Compound & Symmetry & Case & Functional & Remark & Workfunction [eV] \\
\hline
La3CSb & P63/mmc & (10-10) surface, 12.1 Å film & HISS & - & 3.04 \\
CaRuGa₂ & R3̄m & (112̄0) surface plane, 4.2 Å thin film & r2SCAN & - & 2.98 \\
Y₅Te & - & (110)-oriented slab, ≈13 Å thick, Y → Lu substitution at the outermost Y sites & r2SCAN & - & 2.93 \\
Mo3CoNi2Si3 & Imm2 & (100) surface, 5.5 Å film & r2SCAN & - & 4.71 \\
PtCuAl & - & (110) film, about 8 Å thick, with Ag for the outermost Cu & HSE06 & - & 4.16 \\
Ca2Fe2Ge2N & C2/m & (010) surface, 5.9 Å film & r²SCAN+rVV10 & - & 3.92 \\
In5P4Sb & - & (010) film, about 11 Å thick ({110} on the underlying cubic axes), with N for the outermost P & TASK & doubtful & 4.05 \\
YSc₂PtGa₃Ge₂ & Amm2 & (010) surface plane, 17.8 Å thin film & PBEsol & - & 3.40 \\
CoIn₂ & Fddd & (010) surface plane, 7.0 Å thin film & r2SCAN & doubtful & 4.08 \\
La₂CoAg & P2₁/m & (110) surface plane, 10.3 Å thin film & HSE06 & - & 2.82 \\
BeSnSb₂ & I4̄2d & (110) surface plane, 19.2 Å thin film & rev-vdW-DF2 & doubtful & 4.66 \\
Sc₂SbTe & R3m & (112̄0) surface plane, 8.1 Å thin film & HSEsol & - & 3.75 \\